Simulation summary

Q: What does HSE06 hybrid DFT give for a vacancy of C in 3C-SiC in F-43m (3C polytype, charge +1, spin 1/2, about Cs symmetry, nucleus: C with 4 Si at 1.86 to 1.90 Å, 3.57 Å from the atom with the most spin, mean of 4 alike)?
A: The carbon-13 contact hyperfine coupling is 16.0 MHz, the ¹³C anisotropic hyperfine parameter b (A∥ = a + 2b) is 2.91 MHz, the local spin population from Voronoi analysis is 0.029 electrons, the spin-up minus spin-down s occupation in the atom's PAW sphere is 0.003 electrons and the PAW-sphere p spin population of the atom is 0.014 electrons.

Task: estimate the PBE0-D3(BJ) on r2SCAN+rVV10 geometries result for the reaction Si-O + H2O → Si-OH + H-O of one molecule with one Si-O bond in densified amorphous SiO2 (at one 1.62 Å bond picked as typical, with the attacked Si bonded to 4 O, and the leaving O to 2 Si at an angle of 137° to the bond) (remark: the same calculation in r2SCAN+rVV10 missed its lab check on reaction energies; the glass is a bond-switching model; other bonds change too; the attacked bond doesn't fully break).
Answer: energy of reaction from the separated gas molecule and glass, negative when energetically favored 1.03 eV

Task: estimate the RPBE + harmonic transition-state theory on rescaled r2SCAN geometries and vibrations result for O migration by the interstitial mechanism in Ni2Al3 in P-3m1 (in the fastest direction, within the (001) plane, under 1 bar of O2, as if the solution stayed dilute and no compound formed) (remark: not checked against measurements; a lower path may have been missed; reaching this path from the most stable site may cost more; beyond the dilute limit, so only a formal value).
Answer: log10 P (permeability in atoms/m/s, T = 100 °C) 34.6, log10 P (permeability in atoms/m/s, T = 400 °C) 26.9 and log10 P (permeability in atoms/m/s, T = 800 °C) 23.4

Task: estimate the HISS result for a vacancy of O next to a vacancy of O in wurtzite ZnO in P63mc (net spin 0 μB at charge +2 and 1 μB at charge +1) (remark: one charge is never the lowest (negative U); such values missed their lab check).
Answer: vertical photoionization energy for electron emission from charge state +1 1.99 eV and vertical emission energy for radiative capture of a hole by the defect in charge state +1 1.47 eV

Q: What does PBE0-D3(BJ) give for gaseous Al(N(CH3)2)F2?
A: The bond length between the central Al atom and the ligand N atom is 1.748 angstrom, the bond length between the central Al atom and the ligand F atom is 1.642 angstrom, the intrinsic atomic orbital (IAO) charge on the central Al is 1.59 e and the Q_Bader(Al), central atom is 2.52 e.

Q: What does r2SCAN meta-GGA give for an O atom (bonded to 1 Ga and 3 Zn; 3.76 Å from the defect) at interstitial H (charge -1; as a hydroxyl; nearest metals In at 2.5 Å, In at 2.5 Å, In at 2.7 Å, Zn at 2.8 Å and Zn at 2.8 Å) in InGaZnO4 quenched into the amorphous state at 3 K ps⁻¹ (remark: not checked against measurements; a learned potential made the glass; it may ionize in a larger cell; metals trap two of the electrons, and in HSE06 such forms are almost never as stable as charge +1; includes a lasting rearrangement of the glass; without the cell's charged background, about 0.2 eV higher per unit of positive charge; with the core hole its sign may differ)?
A: The ΔE_B(O 1s, initial state) with respect to the pristine-film O average is 0.11 eV and the change in the atom's initial-state O 1s binding energy on introducing the defect is 0.39 eV.

Task: estimate the PBEsol + a Boltzmann-Landauer line model result for a polycrystalline fluorite NiSi2 interconnect line with a 0.5 nm nonconducting liner (trench AR 2, 295 K, non-specular walls, grains one line-width long) (remark: not checked against measurements; some of the line model's inputs missed their lab checks; the grain boundaries' resistance may not be converged).
Answer: R/L (w_trench = 8 nm) 6520 Ω/μm, R/L (w_trench = 10 nm) 3280 Ω/μm, R/L (w_trench = 15 nm) 989 Ω/μm, R/L (w_trench = 20 nm) 438 Ω/μm and R/L (w_trench = 50 nm) 39.6 Ω/μm

Task: estimate the r2SCAN on r2SCAN+rVV10 geometries result for reacted EtOH (split into C2H5O (on Ga) and H (on N)) on bare GaN(10-10) (coverage 1.01 per nm²) (remark: other products may be lower).
Answer: adsorbate-induced VL shift vs. the surface before adsorption -0.11 eV